compound & case & functional & result \\
\hline
ligand redistribution ZrCl4(g) + BH3(g) → ZrHCl3(g) + BH2Cl(g) & - & ωB97X-D3(BJ) & distance between the newly bonded Zr and H atoms in the first product 1.82 angstrom; MBO of the newly formed Zr–H bond in product 1 0.98; Hirshfeld partial charge on the Zr atom of the first product 0.64 e \\
ligand redistribution ZrCl4(g) + Si2H6(g) → ZrHCl3(g) + SiH3SiH2Cl(g) & - & ωB97X-D3(BJ) & distance between the newly bonded Zr and H atoms in the first product 1.82 angstrom; MBO of the newly formed Zr–H bond in product 1 0.98; Hirshfeld partial charge on the Zr atom of the first product 0.64 e; Si-Cl distance (new bond, second product) 2.06 angstrom; Mayer bond order of the new Si-Cl bond in the second product 1.11; q_Hirshfeld(Si) at the reaction site in the second product 0.25 e \\
gaseous ZrH3⁺ & singlet, cation of: zirconium trihydride & ωB97X-D3(BJ) & central atom–ligand distance d(Zr–H) 1.785 angstrom; θ(H–Zr–H) 107 deg \\